DFT results

HSE run on Bi2Si2O7 [C2/m], (001) plane strained biaxially by +1% finished: theoretical electronic band gap = 3.41 eV